{"compound": "wurtzite CdS", "space_group": "P63mc", "method": "r²SCAN+rVV10", "V_zz at the Cd nucleus [×10²¹ V/m²]": 0.43, "η_Q(Cd)": 0.00, "V_zz at the S nucleus [×10²¹ V/m²]": -0.066, "η_Q(S)": 0.00, "magnitude of the S quadrupole coupling constant [MHz]": 0.110, "max. NQR freq. (S) [MHz]": 0.055}
{"compound": "tetragonal RuNb2Ta2", "space_group": "I4/mmm", "method": "r²SCAN", "V_zz at the Nb nucleus [×10²¹ V/m²]": 5.02, "η_Q(Nb)": 0.00, "magnitude of the Nb quadrupole coupling constant [MHz]": 38.8, "max. NQR freq. (Nb) [MHz]": 6.47, "V_zz at the Ru nucleus [×10²¹ V/m²]": -8.31, "η_Q(Ru)": 0.00}
{"compound": "Gd2YMg3AgAu2", "space_group": "Amm2", "method": "r²SCAN", "V_zz at the Gd nucleus [×10²¹ V/m²]": 6.84, "η_Q(Gd)": 0.32, "magnitude of the Gd quadrupole coupling constant [MHz]": 210, "max. NQR freq. (Gd) [MHz]": 107, "V_zz at the Y nucleus [×10²¹ V/m²]": 3.24, "η_Q(Y)": 0.08}
{"compound": "hexagonal Ga3RuZr3Ge2", "space_group": "P-62m", "method": "r²SCAN", "V_zz at the Ge nucleus [×10²¹ V/m²]": -8.33, "η_Q(Ge)": 0.00, "magnitude of the Ge quadrupole coupling constant [MHz]": 39.5, "max. NQR freq. (Ge) [MHz]": 6.58}
{"compound": "tetragonal SnIn2PtBa", "space_group": "I4mm", "method": "r²SCAN", "V_zz at the Ba nucleus [×10²¹ V/m²]": 6.48, "η_Q(Ba)": 0.00, "magnitude of the Ba quadrupole coupling constant [MHz]": 37.0, "max. NQR freq. (Ba) [MHz]": 18.5, "V_zz at the In nucleus [×10²¹ V/m²]": 14.3, "η_Q(In)": 0.40}
{"compound": "monoclinic CuFrCl3", "space_group": "C2/c", "method": "r²SCAN+rVV10", "V_zz at the Fr nucleus [×10²¹ V/m²]": 13.1, "η_Q(Fr)": 0.00, "V_zz at the Cu nucleus [×10²¹ V/m²]": -15.1, "η_Q(Cu)": 0.27, "magnitude of the Cu quadrupole coupling constant [MHz]": 80.5, "max. NQR freq. (Cu) [MHz]": 40.8}
{"compound": "rhombohedral VNa3K3I8", "space_group": "R-3m", "method": "r²SCAN+U+rVV10", "V_zz at the K nucleus [×10²¹ V/m²]": -0.98, "η_Q(K)": 0.47, "magnitude of the K quadrupole coupling constant [MHz]": 1.43, "max. NQR freq. (K) [MHz]": 0.740, "V_zz at the Na nucleus [×10²¹ V/m²]": 0.21, "η_Q(Na)": 0.46}
{"compound": "triclinic C28H36O2S4Si2", "space_group": "P-1", "method": "r²SCAN+rVV10", "V_zz at the Si nucleus [×10²¹ V/m²]": 2.51, "η_Q(Si)": 0.29, "V_zz at the O nucleus [×10²¹ V/m²]": -14.7, "η_Q(O)": 0.08, "magnitude of the O quadrupole coupling constant [MHz]": 9.07, "max. NQR freq. (O) [MHz]": 2.72}